Calculated properties

Crystal  Space group  Case  Theory  Remark  Result
Zr4Al3  P6/mmm  jump of one host Zr atom into a neighboring Zr vacancy, 2.58 Å jump with fractional vector 0, 0, 0.48, from the 2e Zr site to an equivalent one  r²SCAN  not checked against measurements; not relaxed in its magnetic state  migration barrier 0.19 eV
amorphous oxide of Ga and Zn in the atomic ratio 2:1  -  O atom (bonded to 2 Ga and 1 Zn; 2.82 Å from the defect) at an O vacancy holding one H (charge +1; as H on metal; the missing O was bonded to 3 Ga; nearest metals Ga at 1.8 Å, Ga at 2.0 Å, Ga at 2.3 Å, Ga at 3.3 Å and Zn at 3.4 Å)  HSE06 on r2SCAN geometries  such values missed their lab check; a learned potential made the glass  oxygen-17 quadrupolar coupling C_Q 6.07 MHz
amorphous In-Ga-Zn oxide (In:Ga:Zn = 2:1:3)  -  Zn atom (bonded to 4 O; 3.46 Å from the defect) at an O vacancy holding one H (charge +1; as H on metal; the missing O was bonded to 1 In and 2 Zn; nearest metals Zn at 2.0 Å, Zn at 2.2 Å, In at 2.5 Å, Zn at 3.0 Å and In at 3.1 Å)  HSE06 on r2SCAN geometries  such values missed their lab check; a learned potential made the glass  ⁶⁷Zn C_Q -27.8 MHz
first transition state in the aqueous cleavage of the Si-C bond of Si(OSiH3)3-CH3 (a cluster model of a low-k organosilicate) by water (helped by NH3)  -  3 further explicit waters, etchant at 1 mol/L, associative path; at this point: Si-O forms and H transfer  B3LYP-D4/C-PCM  -  r(Si–C_leaving) 1.866 Å; absolute value of the imaginary frequency 516 cm-1; Si-O distance (forming bond) 1.944 Å; attack angle relative to the bond to the leaving group 89 degrees
initially bare Ni(100), after adsorbing 1.0 H per nm²  -  0.96 nm² cell  RPBE//r2SCAN+rVV10  r2SCAN+rVV10 missed its lab check on level shifts  electron work function 4.79 eV; change in work function from the unmodified surface 0.01 eV
clean Ru(0001)  -  HfI4 adsorbed on a full inhibitor layer of acetylacetone (enol) (bound by Hacac → C5H7O2* + ½ H2; 2.5 per nm²), less one molecule per cell,, A = 1.57 nm², P = 10 Pa  transition-state theory on r2SCAN+rVV10  not checked against measurements; with estimated vibrations  log10(θ) at adsorption-desorption equilibrium for the intact molecule, 250 °C, reactions ignored 0.0
amorphous SiO$_{2}$ with 4.1 OH/nm²  -  reaction Ru(tmm)(CO)3 → Ru(tmm)(CO)2* + CO (Ru(tmm)(CO)3 = tricarbonyl(trimethylenemethane)ruthenium) at a full inhibitor layer of methanesulfonic acid (bound by MeSO3H + OH* → CH3SO3* + H2O; 3.4 per nm²), 1.45 nm² surface unit cell  rev-vdW-DF2//r2SCAN+rVV10  not checked against measurements; one patch of a glass that a learned potential made; the slab has a lower form  reaction energy to the adsorbed products, relative to the separated reactants 1.65 eV; net reaction energy with reactants and products at infinite separation 1.88 eV
Hf-doped wurtzite AlN with Hf on 18.8% of cation sites and charge-compensating vacancies on 6.25% of cation sites  -  zero stress, single Al$_{36}$Hf$_{9}$N$_{48}$ SQS, monodomain state  HSE06  the same calculation in r2SCAN+rVV10 missed its lab check  piezoelectric strain coefficient d$_{33}$ 18.3 pm/V; piezoelectric strain coefficient d$_{31}$ -5.5 pm/V; piezoelectric strain coefficient d$_{15}$ -3.1 pm/V; effective piezoelectric coefficient d33,f of a clamped film along c 12.95 pm/V
amorphous oxide of Ga and Zn in the atomic ratio 1:1  -  O atom (neighbours Ga at 1.85 Å (which has 4 O), Zn at 1.93 Å (3 O), Zn at 2.07 Å (4 O), Zn at 2.14 Å (4 O); 2.88 Å from the defect) at interstitial H (charge 0; as H on metal; nearest metals Zn at 1.7 Å, Zn at 1.9 Å, Ga at 3.1 Å, Zn at 3.4 Å and Ga at 3.6 Å)  LAK on r2SCAN geometries  a learned potential made the glass; the structure isn't a minimum in HSE06; this form is never the stable one in HSE06  ¹⁷O isotropic hfcc -16.3 MHz; oxygen-17 principal hyperfine parameter A of smallest magnitude -6.7 MHz; principal value of A(¹⁷O) with the second-largest magnitude -7.0 MHz; ¹⁷O hyperfine principal value (largest in magnitude) -35.2 MHz
SiBr adsorbed on Si-terminated C54-TiSi2(111)  -  -  rev-vdW-DF2  -  nearest-neighbour distance from adsorbate Si to surface Si 2.36 Å; d$_{min}$(Si–Ti), adsorbate Si to surface Ti 2.57 Å; Si–Br bond distance in the adsorbate 2.25 Å
tetragonal NbAl$_{3}$  I4/mmm  oxygen trapped by the niobium vacancy  PBEsol on rescaled r2SCAN geometries  not checked against measurements  log₁₀ c$_{v}$ for 50% O trapping at 100 °C (c$_{v}$ in vacancies per host atom) -25.3; log₁₀ c$_{v}$ for 50% O trapping at 400 °C (c$_{v}$ in vacancies per host atom) -14.3; log₁₀ c$_{v}$ for 50% O trapping at 800 °C (c$_{v}$ in vacancies per host atom) -9.2
C$_{2}$H$_{6}$ adsorbed on the clean, buckled-dimer Si(100)-p(2×2) surface  -  undissociated, 0.85 molecules/nm²  ωB97M-V//r2SCAN+rVV10  the same calculation in r2SCAN+rVV10 missed its lab check  adsorption energy, negative when adsorption is favourable -0.35 eV